Calculated properties

formula, symmetry, case, experiment, theory, remark, net magnetization [μB per atom]
MnFeGaBi, "Pmn21, No. 31", "(100) facet, d_slab = 8.2 Å", -, DFT-PBE, -, 1.31
FePd, "R-3m, No. 166", "(10-10) facet, d_slab = 3.9 Å", -, DFT-PBE, -, 1.72
Cr2Br3Cl3, -, atomically thin sheet, -, HSEsol, -, 0.75
Mn2As, -, "(100) film, about 7 Å thick, with Fe for the outermost Mn", -, PW91, -, 1.68
MnGe, "P213, No. 198", -, "saturation moment per atom = 0.95 μB (B20, in a saturating field, 5 K, approximate; field-induced technical saturation above about 13 T, helimagnet, magnetization curves)", DFT-PBEsol, -, 0.95
FeCo2, -, "(001) film, about 8 Å thick ({0001} on the underlying hexagonal axes), with Ru for the outermost Fe", -, DFT-PBEsol, -, 1.46
TiVO4, "Cmmm, No. 65", "(010) facet, d_slab = 13.2 Å", -, DFT-PBEsol, -, 0.17
clinopyroxene CaCoSi2O6, -, -, -, DFT (r2SCAN), -, 0.30
LiCoO2, "P4/mmm, No. 123", -, -, DFT-PBE, -, 0.58
fcc Fe, Fm-3m, "(001) surface, 5.2 Å film", -, DFT-PBE, not the ground state, 2.65
cubic KMnF3, -, -, -, PBEsol+U, -, 1.00
NiAs-type CrSb, P63/mmc, "(11-20) surface, 8.0 Å film", -, DFT-PBEsol, -, 1.51
BaMnAu2, P4/mmm, "(110) surface, 4.9 Å film", -, DFT-PBEsol, -, 1.19
L10 FePt, "P4/mmm, No. 123", "(101) facet, d_slab = 17.5 Å", -, DFT-PBEsol, -, 1.63
Ru2CoSn, Fm-3m, "(110) surface, 4.3 Å film", -, DFT-PBE, -, 0.64
Fe2CoNi, "Cmcm, No. 63", "(001) facet, d_slab = 6.2 Å", -, DFT (LDA), -, 1.99
MnAlGe, -, "slab cut parallel to the (001) plane, roughly 12 Å in thickness, outermost Al sites occupied by Ga", -, DFT-PBE, -, 0.74
PdNi4, "C2/m, No. 12", "(001) facet, d_slab = 10.6 Å", -, DFT (r2SCAN), -, 0.71
Ni4Mn3Al, Im-3m, -, -, DFT-PBEsol, -, 1.60
CoFe, R-3m, "(11-20) surface, 6.2 Å film", -, DFT-PBEsol, -, 2.20
L10 PdNi, P4/mmm, "(110) surface, 3.8 Å film", -, DFT-PBEsol, -, 0.57
FeTaO4, P21/c, "(001) surface, 5.1 Å film", -, DFT-PBEsol, not the ground state, 0.83
face-centered cubic Co, -, "(111) facet, d_slab = 8.1 Å", -, WC, -, 1.68
Fe5CoNi4, P2/m, "(110) surface, 8.5 Å film", -, WC, -, 1.79
FeCo4, C2/m, -, Fe0.2Co0.8 (alloy): saturation moment per atom = 1.95 μB, DFT (LDA), -, 1.82
NiFe, "P-6m2, No. 187", "(11-20) facet, d_slab = 6.2 Å", -, optB88-vdW, -, 1.72
rutile MnF2, -, "(001) facet, d_slab = 9.9 Å", -, DFT-PBEsol, not the ground state, 1.67
Mn3Sn, "P63/mmc, No. 194", "(0001) facet, d_slab = 6.5 Å", -, DFT (r2SCAN), -, 2.81
CuCdSn2O6, "R3, No. 146", -, -, hybrid DFT (HSE06), -, 0.10
FeCoPd, "I4mm, No. 107", "(100) facet, d_slab = 4.3 Å", -, DFT-PBEsol, -, 1.75
rutile CrO2, "P42/mnm, No. 136", "(100) facet, d_slab = 6.6 Å", -, DFT-PBEsol, -, 0.67
L10 NiPt, "P4/mmm, No. 123", "(110) facet, d_slab = 5.7 Å", -, vdW-DF-cx, -, 0.56